Simulation summary

Q: What does rev-vdW-DF2 give for an ordered monolayer of the thiol C6H6S (R-SH → RS* + H*, R = phenyl, H* on a surface anion) on pristine m-HfO2(-111) (surface density 2.29 molecules per nm², 1 in each cell)?
A: The average number of bonds formed with the substrate is 2 per molecule and the mean S_ads–Hf_surf bond length is 2.78 Å.

Q: What does rev-vdW-DF2 give for an ordered monolayer of the thiol C12H10S (R-SH → RS* + ½ H2, R = biphenyl-4-yl) on bare Cu(100) (4.51 molecules per nm², 2 per cell) (remark: without the metal adatoms that real thiolates bind)?
A: The average number of bonds formed with the substrate is 4 per molecule and the mean S_ads–Cu_surf bond length is 2.36 Å.

Q: What does rev-vdW-DF2 give for an ordered monolayer of the amine C6H7N (R-NH2 → RNH2*, R = phenyl) on pristine W(110) (surface density 3.54 molecules per nm², 1 in each cell)?
A: The average number of bonds formed with the substrate is 1 per molecule and the bond length between the molecule's anchoring N atom and the substrate W is 2.33 Å.

Task: estimate the rev-vdW-DF2 result for an ordered monolayer of the phosphonic acid C6H7O3P (R-PO(OH)2 → RPO3H* + ½ H2, R = phenyl) on bare Ru(0001) (4.54 molecules per nm², 2 per cell).
Answer: average number of bonds formed with the substrate 3 per molecule and mean O_ads–Ru_surf bond length 2.23 Å

Task: estimate the rev-vdW-DF2 result for an ordered monolayer of the phosphonic acid C6H7O3P (R-PO(OH)2 → RPO3H* + H*, R = phenyl, H* on a surface anion) on pristine m-WO3(001) (surface density 3.69 molecules per nm², 2 in each cell) (remark: protons moved, so the layer isn't quite the equation's product).
Answer: average number of bonds formed with the substrate 1 per molecule and mean O_ads–W_surf bond length 2.21 Å

Q: What does rev-vdW-DF2 give for an ordered monolayer of the phosphonic acid C2H7O3P (R-PO(OH)2 → RPO3H* + H*, R = ethyl, H* on a surface anion) on bare (0001)-oriented α-Al2O3 substrate (surface density 5.11 molecules per nm², 1 in each cell) (remark: protons moved, so the layer isn't quite the equation's product; includes a rearrangement of the surface)?
A: The average number of bonds formed with the substrate is 3 per molecule and the mean O_ads–Al_surf bond length is 1.84 Å.

Task: estimate the rev-vdW-DF2 result for an ordered monolayer of the carboxylic acid C7H6O2 (R-COOH → RCOO* + H*, R = phenyl, H* on a surface anion) on bare (111) surface of Cu2O (surface density 3.23 molecules per nm², 1 in each cell) (remark: a non-stoichiometric surface may be more stable; protons moved, so the layer isn't quite the equation's product; includes a rearrangement of the surface).
Answer: average number of bonds formed with the substrate 1 per molecule and bond length between the molecule's anchoring O atom and the substrate Cu 1.86 Å

Task: estimate the rev-vdW-DF2 result for an ordered monolayer of the silanetriol C6H8O3Si (O-H* + R-Si(OH)3 → O-Si(OH)2R* + H2O, R = phenyl) on (101)-oriented α-cristobalite SiO2 with 4.9 × 10¹⁴ single ≡Si-OH groups per cm² (surface density 2.45 molecules per nm², 1 in each cell) (remark: the silanes aren't cross-linked).
Answer: average number of bonds formed with the substrate 1 per molecule and bond length between the molecule's anchoring Si atom and the substrate O 1.66 Å